DFT results

| formula | symmetry | case | functional | remark | result |
|---|---|---|---|---|---|
| In in place of Ti at the head-to-tail 90° domain wall on (101) in tetragonal PbTiO3 | - | charge -1, defect at (0.5, 0.5, 0.5) of the non-polar parent's cell, one defect per 89 Å² of wall | HSE06 on r²SCAN+rVV10 geometries | not checked against measurements; the periodic cell distorts the wall's potential step; uncorrected for its images' field, which can attract the wall | defect–domain-wall binding energy (positive = attractive) 0.136 eV; unsigned energy difference of the defect between the two domains 0.002 eV |
| aqueous cleavage of the Si-O bond of SiF2-O in the ring SiF2O(SiH2O) (a cluster model of strained SiO2) by F⁻ | - | explicit solvation by 3 further H2O, 1 mol dm⁻³ etchant, by an associative mechanism | PBE0-D3(BJ)/SMD//B3LYP-D4 | this method missed its lab check; no saddle was found, so a constrained structure stands in for it; in ωB97M-V/SMD it lies below a neighboring minimum, so is no barrier from that side | Gibbs free energy of the first transition state (Si-F bond formation) relative to the separated reactants at 25 °C 35.8 kJ/mol |
| a-Al2O3 with a surface OH coverage of 7.2 per nm² | - | (1-ethyl-1,4-cyclohexadiene)(ethylbenzene)ruthenium adsorbed, at a gas pressure of 10 Pa, in a 1.11 nm² simulation cell | transition-state theory on optB88-vdW//r²SCAN+rVV10 | not checked against measurements; one patch of a glass that a learned potential made; the slab has a lower form | log10 of the fractional coverage of physisorbed or chemisorbed intact molecules in equilibrium with the gas at 250 °C, not counting reactions -1.9 |
| surface reaction Al(CH3)Cl_ads → AlCl_ads + CH3_ads on Al3Ti(110), Al termination | - | - | harmonic transition-state theory on r²SCAN+rVV10//rev-vdW-DF2 | the same calculation in rev-vdW-DF2 missed its lab check on barriers | log10 of the forward rate constant in s⁻¹ at 200 °C 7.6; log10 of the forward rate constant in s⁻¹ at 300 °C 8.4; log10 of the forward rate constant in s⁻¹ at 400 °C 9.0; 300 °C reverse rate constant per site at unit coverages, log10(k/s⁻¹) 12.6 |
| Zn substituting for one Si atom at a depth of 0.3 Å in Ni/Si-terminated NiSi(111) | - | unit cell with b < a < c | r²SCAN+rVV10 on rescaled rev-vdW-DF2 geometries | the same calculation in rev-vdW-DF2 missed its lab check on pure metals | reaction energy ΔE for host + Zn(s) → Zn-substituted host + Si(s) 0.37 eV; segregation energy relative to the equivalent site 4.9 Å below the surface (negative if this site is favored) -0.28 eV |
| clean W(110) surface | - | MoOF4 adsorbed on a full inhibitor layer of bis(dimethylamino)dimethylsilane (bound by SiMe2(NMe2)2 → SiC4H12N* + C2H6N*; 1.3 per nm²), at a gas pressure of 10 Pa, in a 1.48 nm² simulation cell | transition-state theory on optB88-vdW//r²SCAN+rVV10 | not checked against measurements; with estimated vibrations | log10 of the fractional coverage of physisorbed or chemisorbed intact molecules in equilibrium with the gas at 400 °C, not counting reactions -3.4 |
| reaction N2H4* → 2 NH2* on Mo(110) precovered with 1.7 PhEt per nm² | - | 1.75 nm² cell, PhEt: ethylbenzene | r²SCAN+rVV10//rev-vdW-DF2 | the same calculation in rev-vdW-DF2 missed its lab check on clean surfaces' barriers; the search may have missed a lower arrangement of the layer | barrier height from the adsorbed reactant to the transition state 0.38 eV; reverse activation energy relative to the separately adsorbed products 3.43 eV |
| alpha-Zr | P63/mmc | r2SCAN structure | DFT-r2SCAN | - | ballistic-limit conductance per cross-sectional area, current crossing the (0001) plane 0.598 ×10¹⁵ S/m²; ballistic-limit conductance per cross-sectional area, current crossing the (10-10) plane 0.473 ×10¹⁵ S/m²; ballistic-limit conductance per cross-sectional area, current crossing the (11-20) plane 0.488 ×10¹⁵ S/m²; ballistic-limit conductance per cross-sectional area, current crossing the (10-11) plane 0.510 ×10¹⁵ S/m² |
| isolated slab with 6 metal-atom layers built from bulk P21/c HfO2 in the (010) orientation | - | surface loading of 3 H2O for every 26 Å² of each face | one-shot HSE06 on r²SCAN+rVV10 orbitals and geometries | not checked against measurements; some molecules are loosely bound and turn easily; sensitive to the arrangement of H | ΔIP vs. bare film (bulk VBM reference, mean of both surfaces) -2.55 eV |
| pair of neutral Ca and Pb atoms in vacuum | - | lowest-lying state found, unrestricted orbitals | scalar-relativistic ωB97M-V | unlike r2SCAN's | excess of α over β electrons at an interatomic distance of 1 Å 0.00; excess of α over β electrons at an interatomic distance of 2 Å 0.00 |
| gaseous SbCl2(OSiMe3) | - | - | PBE0-D3(BJ) | - | coordination bond length Sb-Cl, central atom to ligand 2.358 Å; coordination bond length Sb-O, central atom to ligand 1.906 Å; partial charge on the central Sb from IAO population analysis 1.23 e; net Bader charge on the Sb center 1.75 e |
| superlattice of alternating rutile TiO2 and HfO2 layers in the (100) orientation | - | alternating 5 and 1 cation layers, zero stress, space group P2, axes of the ideal rutile cell | DFT-PBEsol | not checked against measurements; the rutile cell can't hold a distortion that may lower it; functionals disagree on whether it's polar; undoped rutile TiO2 comes out much too soft | site-averaged Ti polar displacement δ_a 0.000 Å; mean polar displacement Δ_Ti along b 0.000 Å; average c-axis polar displacement of titanium atoms 0.113 Å |
| InAs | F-43m | interstitial Na at the coherent twin boundary on (111), a rotation twin, charge +1 | DFT-r2SCAN | - | Bader charge on Na at the most stable fault site 0.82 e; nearest-neighbour distance of Na at the lowest-energy site in the fault 2.875 Å; net atomic charge of Na from Bader analysis, far from the fault 0.80 e; d_NN(Na) far from the fault 2.714 Å |
| Ru(0001) with adsorbed Al(CH3)3Cl | - | - | RPBE//rev-vdW-DF2 | the same calculation in rev-vdW-DF2 missed its lab check; a bond is so stretched that an adsorbate may be little more than its pieces; some starts fell apart, so it may be short-lived | formation energy w.r.t. Al(s) + CH4(g) + HCl(g) + H2(g) 0.23 eV |
| the gas-phase dissociation IrCl(CO)3⁺ → IrCl(CO)2 + CO⁺ | - | - | ωB97M-V//ωB97X-D3(BJ) | not checked against measurements | 0 K dissociation energy 6.78 eV |
| pair of neutral Sr and Ru atoms in vacuum | - | lowest electronic state found, relative to the separated-atom limit | scalar-relativistic CCSD(T) | not checked against measurements | two-body interaction energy at 1 Å separation 187.8 eV; two-body interaction energy at 1.1 Å separation 115.2 eV; two-body interaction energy at 1.2 Å separation 71.14 eV; two-body interaction energy at 1.3 Å separation 43.74 eV; two-body interaction energy at 1.4 Å separation 26.42 eV; two-body interaction energy at 1.5 Å separation 15.45 eV |